Compound & Space group & Method & Result & expt. \\
\hline
CuAlTe2 & I-42d & rVV10 & calculated minimum direct energy gap 0.806 eV & band gap = 2.06 eV \\
trigonal Cd$_{3}$Mg$_{3}$S$_{4}$Te$_{2}$ & P3m1 & hybrid DFT (HSE06) & calculated minimum direct energy gap 1.518 eV; directional harmonic mean hole mass ⟨1/m$_{h}$*⟩⁻¹ 0.489 m_0 & - \\